First-principles data

SrYAl (space group Cmcm)
functional: r²SCAN
resistivity times mean free path along worst axis: 100 ×10⁻¹⁶ Ω m²
spin polarisation of current: -12 %

MgIn19 (space group P4/mmm)
functional: r²SCAN
resistivity times mean free path along worst axis: 11.2 ×10⁻¹⁶ Ω m²

Y2Rh3PtGe4 (space group P-4m2)
functional: r²SCAN
resistivity times mean free path along worst axis: 51.6 ×10⁻¹⁶ Ω m²

ScZr3Ti2 (space group P-62m)
functional: r²SCAN
resistivity times mean free path along worst axis: 32.8 ×10⁻¹⁶ Ω m²

Mn5Ga3 (space group Cmmm)
functional: r²SCAN
resistivity times mean free path along worst axis: 26.1 ×10⁻¹⁶ Ω m²

Sc6AuC4 (space group Cmcm)
functional: r²SCAN
resistivity times mean free path along worst axis: 112 ×10⁻¹⁶ Ω m²

Ca4PuTe5 (space group I4/mmm)
functional: r2SCAN+rVV10
resistivity times mean free path along worst axis: 374 ×10⁻¹⁶ Ω m²
spin polarisation of current: 49 %

Rb3Li2AgF9 (space group P-3m1)
functional: r²SCAN
resistivity times mean free path along worst axis: 416 ×10⁻¹⁶ Ω m²
spin polarisation of current: 100 %

BiCu2Se3 (space group Cc)
functional: r2SCAN+rVV10
resistivity times mean free path along worst axis: 28.9 ×10⁻¹⁶ Ω m²

Ni2FeSi (space group P4/mmm)
functional: r²SCAN
resistivity times mean free path along worst axis: 49.9 ×10⁻¹⁶ Ω m²

ordered LiHg0.2Cd0.8 (space group P4/mmm)
functional: r²SCAN
resistivity times mean free path along worst axis: 10.9 ×10⁻¹⁶ Ω m²

Ba2Au3Ga (space group Fmmm)
functional: r²SCAN
resistivity times mean free path along worst axis: 29.4 ×10⁻¹⁶ Ω m²

Ba2PaZrO6 (space group P4/mmm)
functional: r²SCAN
resistivity times mean free path along worst axis: 179 ×10⁻¹⁶ Ω m²
spin polarisation of current: -48 %

MgWB4 (space group Immm)
functional: r²SCAN
resistivity times mean free path along worst axis: 29.1 ×10⁻¹⁶ Ω m²

SrLa2Te3 (space group P-3m1)
functional: r2SCAN+rVV10
resistivity times mean free path along worst axis: 118 ×10⁻¹⁶ Ω m²

Hf2Si (space group P-62m)
functional: r²SCAN
resistivity times mean free path along worst axis: 59.8 ×10⁻¹⁶ Ω m²

Ca6MgNi (space group R-3m)
functional: r²SCAN
resistivity times mean free path along worst axis: 28.3 ×10⁻¹⁶ Ω m²

Ni2Ga3 (space group P-3m1)
functional: r²SCAN
resistivity times mean free path along worst axis: 18.8 ×10⁻¹⁶ Ω m²

YMg2Cu9 (space group P63/mmc)
functional: r²SCAN
resistivity times mean free path along worst axis: 20.0 ×10⁻¹⁶ Ω m²

ordered NbW2.5Mo2.5 (space group C2/m)
functional: r²SCAN
resistivity times mean free path along worst axis: 9.85 ×10⁻¹⁶ Ω m²

La3PtGa3 (space group C2/m)
functional: r²SCAN
resistivity times mean free path along worst axis: 38.2 ×10⁻¹⁶ Ω m²

YSc11 (space group P6/mmm)
functional: r²SCAN
resistivity times mean free path along worst axis: 78.4 ×10⁻¹⁶ Ω m²
spin polarisation of current: 0.0 %

ZrMn2Ge2 (space group I4/mmm)
functional: r²SCAN
resistivity times mean free path along worst axis: 16.3 ×10⁻¹⁶ Ω m²
spin polarisation of current: 26 %

V2MoCr (space group R-3m)
functional: r²SCAN
resistivity times mean free path along worst axis: 10.1 ×10⁻¹⁶ Ω m²